With r²SCAN, we obtain for In2PS in P-6m2 an average volume per atom of 21.6 Å3/atom.

Calculations on the (111) face of FeNi₂Pt in P4₂/mmc with r²SCAN yield a surface energy γ of 2.22 J m⁻².

With r2SCAN+U, we obtain for Ag4Co3IrO8 in R-3m a calculated band gap of 0.68 eV.

Calculations on ZnGeTeO₆ in P4₂nm (temperature: 300) with HSE yield a lattice thermal cond. κ_latt ∥ c (T = 300 K, HSE06, Boltzmann eq.) of 16.59 W/m·K.

With r²SCAN, we obtain for La₂BiO₂ in I4/mmm a mass per unit volume of 7.23 g cm⁻³, an energy above the convex hull of competing phases of -97 meV atom⁻¹ and a D(EF) of 0.15 per eV per atom.

With r2SCAN+rVV10, we obtain for MgInTeI in R3m an average volume per atom of 36.6 Å3/atom.

With an optimally tuned hybrid (PBE-based), we obtain for BSO₄F in R3 an offset of the lowest direct gap above the band gap, calculated with the optimally tuned hybrid of 0.08 eV, an optimally tuned short-range exact-exchange fraction of 38.8 % and a spread of the Wannier function used for tuning of 0.83 Å².

With r²SCAN, we obtain for Y₄BiO₄Te in P4/mmm a photon-energy span of the optically clear window above the lowest-lying plasmon mode of 1.11 eV, a photon-energy span of the hyperbolic band of 1.30 eV, a C* value in CIELAB colour space of 16, a L* colour parameter of 45, a red–green coordinate a* of -2 and a b* component in CIE L*a*b* color space of -16.

With HSE, we obtain for Bi₂ThO₄Cl₂ in I4/mmm a total magnetic moment per atom of 0.00 μB per atom.

Calculations on chalcopyrite ZnGeAs2 in I-42d with r2SCANh yield a total magnetic moment per atom of 0.00 μB per atom.

Calculations on the (10-15) face of Lu₃B₃N in P-3m1 with r²SCAN yield a surface energy γ of 1.72 J m⁻².

With r2SCAN+rVV10, we obtain for Ag3Mg2AuGe2Te8 in P-4 a bulk modulus of 46 GPa.